| Crystal | Symmetry | System | Functional | Result |
|---|---|---|---|---|
| SnHf<sub>2</sub>N MAX phase | P6<sub>3</sub>/mmc | - | r²SCAN | density of states within about 0.2 eV of the Fermi energy 0.376 states/eV per atom |
| AgSbSe<sub>3</sub> | Cmcm | - | WC | density of states within about 0.2 eV of the Fermi energy 0.190 states/eV per atom |
| LuCoSi | P4/nmm | - | vdW-DF | density of states within about 0.2 eV of the Fermi energy 0.764 states/eV per atom |
| Ag<sub>2</sub>Rh<sub>3</sub>Sb | P-3m1 | - | rMS-RPBEl | density of states within about 0.2 eV of the Fermi energy 0.892 states/eV per atom |
| tetragonal intermetallic MgHfPt4Zn2 | P4/mmm, no. 123 | using the MgHfRh4Zn2 cell parameters | r²SCAN+SOC | density of states within about 0.2 eV of the Fermi energy 0.485 states/eV per atom |
| hexagonal WC | P-6m2 | +0.8% uniaxial strain along [0001] | r²SCAN | density of states within about 0.2 eV of the Fermi energy 0.127 states/eV per atom; strain energy per atom 1.930 meV per atom; uniaxial stress (tension positive) 7.351 GPa |
| TaMo2N3 | Amm2 | on the lattice of TaNb2N3 | BLYP | density of states within about 0.2 eV of the Fermi energy 0.554 states/eV per atom |
| NbRu2 | I4/mmm | on the lattice of MoRu2 | HISS+SOC | density of states within about 0.2 eV of the Fermi energy 0.477 states/eV per atom; average v<sub>F</sub> 5.827 10⁵ m/s |
| Mn2Fe3 | C2/m | - | PBEsol+SOC | density of states within about 0.2 eV of the Fermi energy 1.415 states/eV per atom; maximum spin magnetic moment on a single atom 2.021 μ_B; magnitude of the largest atomic orbital magnetic moment 0.043 μ_B |
| MoTaAlC | P-6m2 | - | HSE06 | density of states within about 0.2 eV of the Fermi energy 0.311 states/eV per atom |
| TlSrB<sub>2</sub>O<sub>6</sub> | R-3 | - | LDA | density of states within about 0.2 eV of the Fermi energy 0.473 states/eV per atom |
| ZrHf<sub>3</sub>N<sub>4</sub> | Pmm2 | cell parameters taken from Hf<sub>3</sub>TiN<sub>4</sub> | r²SCAN+rVV10 | density of states within about 0.2 eV of the Fermi energy 0.245 states/eV per atom |